When MoO2Cl2 adsorbed on a full inhibitor layer of (dimethylamino)trimethylsilane (bound by SiMe3(NMe2) → SiC5H14N* + ½ H2; 1.9 per nm²) on clean Ru(0001) (1.57 nm² cell) is calculated with r2SCAN+rVV10 (remark: it binds more strongly between the inhibitors), the d_min(O_molecule–Ru_surface) is 2.07 Å, the z(Mo, precursor) − z(top heavy atom, undisturbed layer) is -0.7 Å and the net Bader charge of the adsorbed molecule is -0.88 e.